Zn occupying an interfacial Si site in the coincidence-matched Si-terminated CoSi₂(111)/Ta-terminated WC-type TaN(0001) heterostructure, ground-state solute site, one solute per 0.86 nm² of interface, lattice-matched at 7:12 surface cells with a 10.9° twist, TaN strained by -2.2% and -2.2%; r²SCAN (remark: an idealized interface, with no sites tried inside the TaN); shortest Zn-Co distance from the solute 2.40 Å; shortest Zn-Si distance from the solute 2.57 Å; Bader charge of the Zn solute 0.34 e; Voronoi volume of the Zn solute 14.2 Å³